Simulation summary

At the HSE level, a V_F⁰ center (site 3 of 3) in Cs₃CuF₆ (space group P1̄) (30-atom supercell, referenced to the pure elements) (remark: doubtful: it includes the strain energy of another functional's geometry) shows an E_f of 1.53 eV.
At the r2SCAN+D3(BJ) level, a neutral Nb vacancy (site 3 of 3) in Nb10Si6C (space group P-31m) (34-atom cell, from the pure elements) shows an E_f of 4.11 eV.
At the GGA-PBEsol level, a La_Ag⁰ center in BaLaAgS₃ (space group C2/m) (36-atom supercell, referenced to the pure elements) shows an E_f of -2.18 eV.
At the r2SCAN+D3(BJ) level, a V_O⁰ center (site 3 of 5) in Zr₂O (space group P312) (supercell of 36 atoms, under zirconium-rich conditions) shows an E_f of -0.71 eV.
According to SOGGA, a neutral Te vacancy in AuAsTe (space group Pnma) (24-atom cell, from the pure elements) (remark: doubtful: it includes the strain energy of another functional's geometry) has an E_f of 1.57 eV.
At the SevenNet-0 (machine-learned potential) level, a Ta_Co⁰ center in TiTaFeCo (space group F4̄3m) (32-atom supercell, referenced to the pure elements) shows an E_f of 1.33 eV.
At the r2SCAN+D3(BJ)-ATM level, a Krᵢ⁰ center in Sc₆In₂N (space group Fm3̄m) (36-atom supercell, referenced to the pure elements) shows an E_f of 6.06 eV.
At the LDA level, a V_Ge⁰ center in Si₃C₂Ge (space group P4̄m2) (48-atom supercell, referenced to the pure elements) (remark: doubtful: it includes the strain energy of another functional's geometry) shows an E_f of -0.87 eV.
At the r2SCAN+rVV10 level, a Se_Te⁰ center (site 1 of 2) in W₂MoSe₂Te₄ (space group P6̄m2) (36-atom supercell, referenced to the pure elements) shows an E_f of -0.80 eV.
At the GGA-PBEsol level, a neutral La vacancy in La3HfSb5 (space group P63/mcm) (36-atom cell, from the pure elements) (remark: doubtful) shows an E_f of 4.03 eV.
According to r²SCAN, a V_W⁰ center in 2H-tungsten disulphide (supercell of 24 atoms, under tungsten-rich conditions) (remark: doubtful: it includes the strain energy of another functional's geometry) has an E_f of 6.47 eV.
At the GGA-PBEsol level, a Se_Co⁰ center (4-fold site) in Co₅Se₈ (space group I4̄m2) (supercell of 26 atoms, under selenium-rich conditions) shows an E_f of 1.35 eV.
According to HSE, a neutral Mg-on-La antisite in MgLaPd (space group P-62m) (27-atom cell, from the pure elements) (remark: doubtful: it includes the strain energy of another functional's geometry) has an E_f of 0.83 eV.
According to r²SCAN, a V_Nb⁰ center in NbPtB (space group Cmcm) (30-atom supercell, referenced to the pure elements) has an E_f of 4.03 eV.
At the HSE level, an Au_Ag⁰ center (site 3 of 3) in Au₄Ag₃Bi (space group Pmma) (32-atom supercell, referenced to the pure elements) (remark: doubtful: it includes the strain energy of another functional's geometry) shows an E_f of 0.07 eV.
According to PET-OMat-S (machine-learned potential), a V_Te⁰ center in BaPdTe (space group P6₃/mmc) (24-atom supercell, referenced to the pure elements) has an E_f of 3.95 eV.
At the PET-OMAD-S (machine-learned potential) level, a neutral In-on-Se antisite in Zr4InC2Se (space group P-6m2) (32-atom cell, from the pure elements) shows an E_f of 3.60 eV.
According to r²SCAN, a V_Ga⁰ center (site 1 of 3) in Ga₃AlAsSb₃ (space group P1) (32-atom supercell, referenced to the pure elements) (remark: doubtful) has an E_f of 2.78 eV.
According to r²SCAN, a Nᵢ⁰ center in LaPd₈Ni₄ (space group I4/mmm) (26-atom supercell, referenced to the pure elements) has an E_f of 1.08 eV.
At the HSE level, a V_Cd⁰ center (site 2 of 4) in Cd₄Hg₃S₆Se (space group R3m) (42-atom supercell, referenced to the pure elements) (remark: doubtful: it includes the strain energy of another functional's geometry) shows an E_f of 5.12 eV.
According to optB86b-vdW, a Nᵢ⁰ center in Mg₂FeO₄ (space group I4₁/amd) (28-atom supercell, referenced to the pure elements) (remark: doubtful: it includes the strain energy of another functional's geometry) has an E_f of 2.68 eV.
According to BLYP, a neutral P vacancy in hexagonal Na3P (space group P63/mmc) (24-atom cell, P-rich) has an E_f of 3.23 eV.
According to PET-OMAD-S (machine-learned potential), a Ti_Pd⁰ center in TiRh₂Pd (space group P4/mmm) (32-atom supercell, referenced to the pure elements) has an E_f of -0.66 eV.
According to GGA-PBEsol, a Baᵢ⁰ center in BaAlGe (space group P6₃/mmc) (48-atom supercell, referenced to the pure elements) has an E_f of 1.47 eV.